According to revPBE, α-NaAlO2 (ε_[1-100] = -1%, uniaxial) has a m_e* of 0.39 m₀. Experimentally, SiO2 (amorphous) has an electron mass of 0.5 m_e (film, tunnelling effective mass, thermally grown thin oxide, Fowler-Nordheim tunnelling). At the rev-vdW-DF2 level, β-cristobalite SiO2 [Fd-3m] (external pressure of 1.5 GPa) shows a m_e* of 1.26 m₀. At the LDA level, cubic perovskite CaZrO3 (in the unit cell of SrZrO3) shows a m_e* of 0.50 m₀. According to r2SCAN+SOC, YB3O6 [Ibam] (-2.4% (100) biaxial strain) has a m_e* of 0.89 m₀. At the WC level, LuYAl2O6 [P4/mmm] (at 16 GPa) shows a m_e* of 0.43 m₀. At the PBE level, YSc2Al2N5 [R3m] (at 6 GPa) (remark: doubtful: the gap is so narrow that the bands may be inverted) shows a m_e* of 0.31 m₀. According to PBE+D3(BJ), ordered MoS1.5Se0.5 [P3m1] (+1.5% (0001) biaxial strain) has a m_e* of 0.62 m₀. At the PBE level, Cd2B2O5 [P-1] (+0.5% (010) biaxial strain) shows a m_e* of 0.43 m₀. According to PBEsol, PbSrZr2O6 [Fm-3m] has a m_e* of 0.37 m₀. At the PBE level, Na3H6NbO7 [R3] shows a m_e* of 0.61 m₀. According to PBE+D4, AuAlF4 [Cmmm] (on the lattice of AgAlF4) has a m_e* of 0.68 m₀. Experimentally, SiC (α, P63mc) has an electron mass of 0.6 m_e (averaged effective mass). At the LDA level, 8H-SiC shows a m_e* of 0.38 m₀. According to PBE, ordered Mg0.25Zn0.75O [Cm] (-4.5% equibiaxial strain in (100), other strain components zero) has a m_e* of 0.23 m₀. At the PBEsol+D3(BJ) level, MgAl2SiO6 [P-3m1] (-3% (0001) biaxial strain) shows a m_e* of 0.47 m₀. Measurements on Sb2Se3 (Pnma) find an electron mass of 2.2 m_e. At the PBE+D3(BJ) level, Sb2Se3 [Pnma] (remark: doubtful: the k-points may have missed a band edge, or a crossing of bands) shows a m_e* of 0.17 m₀. At the PBE level, BaPbZr2O6 [P4/mmm] (+0.5% (001) biaxial strain) (remark: doubtful) shows a m_e* of 0.94 m₀.